Computed values

1. gas-phase dissociation Rh(NH2)(OAc)2⁻ (rearranged) → Rh(OAc)2⁻ + NH2: ωB97M-V//ωB97X-D3(BJ) (remark: not checked against measurements) dissociation energy at 0 K 2.29 eV
2. 4H-polytype SiC, (000-1) surface with bilayer steps, remaining dangling bonds terminated by H, reaction Br* + H* → HBr(g) (recombinative desorption) at an atom of a step's edge and the lower terrace's nearest (Si-Br and C-H), 2.62 nm² cell: HSE06-D3(BJ)//r2SCAN+rVV10 (remark: not checked against measurements; other bonds change too) reaction energy (to the separated products) 4.85 eV, reaction energy (to the adsorbed products, before desorption) 4.01 eV, desorption energy of the gaseous product 0.84 eV
3. the gas-phase dissociative electron attachment e⁻ + MoO → Mo + O⁻: r2SCAN-D4//ωB97X-D3(BJ) (remark: not checked against measurements) thermochemical threshold energy at 0 K 3.85 eV
4. reaction CO* → C* + O* on Mo/Si-terminated tetragonal MoSi2(110): r2SCAN+rVV10//rev-vdW-DF2 (remark: not checked against measurements) reaction energy (each species adsorbed separately) -0.55 eV
5. In-Ga-Zn oxide (amorphous, 2:1:2 metal atomic ratio), Ga atom (bonded to 4 O; to 5 O without the defect; 2.69 Å from the defect) at an O vacancy holding one H (charge -1; as H on metal; the missing O was bonded to 2 In and 2 Zn; nearest metals Zn at 2.0 Å, In at 2.1 Å, In at 2.3 Å, Zn at 2.4 Å and Ga at 2.7 Å): LAK on r2SCAN geometries (remark: such values missed their lab check; a learned potential made the glass; it may ionize in a larger cell; metals trap two of the electrons, and in HSE06 such forms are almost never as stable as charge +1) quadrupole coupling C_Q of ⁷¹Ga -25.8 MHz
6. yttrium-doped wurtzite AlN (16.7% of cation sites), (0001) film at -2% biaxial strain, one quasi-random Al40Y8N48 cell: PBEsol (remark: not checked against measurements) static permittivity perpendicular to c (at fixed strain) 9.53, static permittivity along c (at fixed strain) 11.44
7. wurtzite ZnO with Li on 25% of the cation sites and Al on 25% of the cation sites, stress-free, one quasi-random Zn24Li12Al12O48 cell, single domain: HSE06 (remark: not checked against measurements) piezoelectric constant e33 1.19 C/m², piezoelectric constant e31 -0.43 C/m², piezoelectric constant e15 -0.41 C/m², piezoelectric constant e31,f of a clamped film -0.93 C/m²
8. tetragonal (P42/nmc) ZrO2 with Si on 6.25% of the cation sites, clamped to the polar phase's (111) plane at +1% biaxial strain, in its own lowest orientation, one quasi-random Zr30Si2O64 cell: r2SCAN+rVV10 (remark: the tetragonal cell is distorted, and is tetragonal only on average) mean Born effective charge of Si 3.80 e, mean Born effective charge of Zr 5.38 e, mean Born effective charge of O -2.64 e
9. amorphous gallium-zinc oxide (2:1 Ga:Zn), O atom (bonded to 3 Ga; 3.01 Å from the defect) at an O vacancy holding one H (charge +1; as H on metal; the missing O was bonded to 3 Ga; nearest metals Ga at 1.8 Å, Ga at 2.0 Å, Ga at 2.3 Å, Zn at 3.2 Å and Ga at 3.3 Å): r2SCAN (remark: not checked against measurements; a learned potential made the glass; without the cell's charged background, about 0.2 eV higher per unit of positive charge; with the core hole its sign may differ) initial-state O 1s binding-energy shift (relative to its element's mean in the defect-free film) 0.45 eV, initial-state O 1s binding-energy shift (relative to the same atom without the defect) 0.03 eV
10. gas-phase reaction MoOF → MoF + O: a collision-limit estimate on ωB97M-V//PBE0-D3(BJ) with Lindemann falloff (remark: not checked against measurements) log10 of an upper bound on the rate constant in s⁻¹ (300 °C, in 100 Pa of N2) -45.8
11. m-HfO2, H interstitial complexed with F substituting for O, on the O site with 4 Hf neighbours at a mean 2.20 Å, net spin 1 μB at charge -1 and 0 μB at charge -2, in a metastable form at charge -1: r2SCAN + one-dimensional multiphonon theory with HSE06 coupling (remark: it has rearranged away from the named sites; one charge is never the lowest (negative U); such values missed their lab check badly, and real capture can be far faster) direct multiphonon capture cross-section at 300 K (electron capture at charge -1) 6.2e-18 cm²
12. rutile SnO2 (P42/mnm, no. 136), C substituting for O, charge +2, C1 symmetry, local vibrational mode: the 2nd highest of 3, mainly a stretch of O-C: HSE06 at r2SCAN's lattice (remark: its lab check passed, but had no case like this) harmonic wavenumber 1317 cm-1